Computed values

- trigonal BaCaSiO4 [P3m1, trigonal]: DFT (PBE) mass per unit volume 4.27 g cm⁻³, ΔE vs. competing phases 47 meV per atom, cohesive energy (E_coh) 5.95 eV/atom
- NaFe4S4 [Cm]: r2SCAN+rVV10 mass per unit volume 3.55 g cm⁻³, ΔE vs. competing phases 49 meV per atom, cohesive energy (E_coh) 4.29 eV/atom
- orthorhombic BaS (barium sulphide) [Cmcm, orthorhombic]: r2SCAN+rVV10 mass per unit volume 4.68 g cm⁻³, ΔE vs. competing phases 119 meV per atom, cohesive energy (E_coh) 4.98 eV/atom; vs experiment: BaS (Fm-3m): cohesive energy = 218 kcal/mol; BaS (phase not stated): density = 4.25 g/cm³ (cubic)
- monoclinic AuBrF [C2/m, monoclinic]: r2SCAN meta-GGA mass per unit volume 7.28 g cm⁻³, ΔE vs. competing phases 18 meV per atom, cohesive energy (E_coh) 2.47 eV/atom
- monoclinic (H3O)Na2(HF)2(HF2)F2 [C2/m, monoclinic]: r2SCAN+rVV10 mass per unit volume 1.98 g cm⁻³, ΔE vs. competing phases 32 meV per atom, cohesive energy (E_coh) 3.57 eV/atom
- rhombohedral Na4HgP2 [R-3m, rhombohedral]: DFT (PBE) mass per unit volume 3.14 g cm⁻³, ΔE vs. competing phases -24 meV per atom, cohesive energy (E_coh) 2.02 eV/atom
- rhombohedral LiEuZn3O5 [R3m, rhombohedral]: r2SCAN meta-GGA mass per unit volume 5.76 g cm⁻³, ΔE vs. competing phases 73 meV per atom, cohesive energy (E_coh) 4.23 eV/atom
- BaPb(CN2)2 [R-3m]: r2SCAN meta-GGA mass per unit volume 4.66 g cm⁻³, ΔE vs. competing phases 65 meV per atom, cohesive energy (E_coh) 5.31 eV/atom